{"compound": "Zn6Ni5Ir", "space_group": "Cmmm, orthorhombic", "method": "DFT-r2SCAN", "energy of formation [eV per atom]": -0.2}
{"compound": "CuNi2Sb", "system": "(110)-oriented film, around 10 angstroms thick, outermost copper swapped out for zinc", "method": "DFT-r2SCAN", "density of states within about 0.2 eV of the Fermi level [states/eV per atom]": 0.554}
{"compound": "Ba3MgAg2", "space_group": "P4/mmm", "system": "(110) surface, 8.6 Å film", "method": "HISS", "work function [eV]": 2.4}
{"compound": "Sc2ZnVO6", "space_group": "P1", "method": "DFT-HSE06", "lattice constant a [Å]": 5.146, "lattice constant b [Å]": 5.195, "lattice constant c [Å]": 5.549}
{"compound": "ZnNiAs", "space_group": "F-43m, cubic", "system": "In substituting for Zn, 1/8 substitution", "method": "DFT-r2SCAN", "substitution energy [eV]": 0.3}
{"compound": "rhombohedral Ga3Pu", "system": "Sn substituting for Ga (site 2 of 2), 1/24 substitution", "method": "DFT-PBEsol", "density of states within about 0.4 eV of the Fermi level [states/eV per atom]": 1.257, "net spin moment of the cell [μB]": 0.055, "largest spin moment on one atom [μB]": 4.889}
{"compound": "CuSrSeF", "space_group": "P4/nmm, tetragonal", "system": "(100)-oriented surface, 6.0 Å thick film", "method": "N12-SX", "electron affinity [eV]": 1.9}
{"compound": "Mo2W2Ta3", "space_group": "P-1, triclinic", "system": "(001)-oriented surface, 11.9 Å thick film", "method": "EAM (force field)", "surface energy [J/m²]": 2.7}
{"compound": "RbMnVCl6", "space_group": "P312", "system": "(11-20) surface, 9.5 Å film", "method": "DFT-r2SCAN", "net moment [μB per atom]": 0.8}
{"compound": "La2UO6", "space_group": "P-3m1, trigonal", "system": "(11-20)-oriented surface, 5.9 Å thick film", "method": "DFT-r2SCAN", "ionization potential [eV]": 5.6}
{"compound": "AlRbS2", "space_group": "Ama2, orthorhombic", "system": "(110)-oriented surface, 7.8 Å thick film", "method": "N12", "electron affinity [eV]": 2.4}
{"compound": "FeAl", "space_group": "Pm-3m", "method": "PBEsol+DMFT", "largest lasting moment of a d shell in the paramagnet [μB]": 0.571, "largest instantaneous moment of a d shell [μB]": 1.725}
{"compound": "strontium dialuminate", "space_group": "C2/c, monoclinic", "system": "Te substituting for Al (site 1 of 2), 1/8 substitution", "method": "DFT-HSE06", "remark": "doubtful: the result may have an error that comes from the set-up or the analysis", "largest spin moment on one atom [μB]": 0.193}
{"compound": "Ti3Se5", "space_group": "P-1, triclinic", "system": "neutral vacancy on the Ti sublattice (site 3 of 4), Ti-rich limit, 32-atom supercell", "method": "r²SCAN-L", "remark": "doubtful: it includes the strain energy of another functional's geometry", "defect formation energy [eV]": 3.2}
{"compound": "HgBa2AsSb", "space_group": "P21/m, monoclinic", "method": "DFT-PBEsol", "volume [Å³ per atom]": 35}
{"compound": "SnTaHf2S8", "space_group": "P3m1, trigonal", "system": "neutral antisite Sn on the Hf sublattice (site 1 of 2), 48-atom supercell", "method": "r²SCAN+D3(BJ)", "mean outward shift of the defect site's first shell of neighbours [Å]": 0.026, "largest shift of a host atom [Å]": 0.032}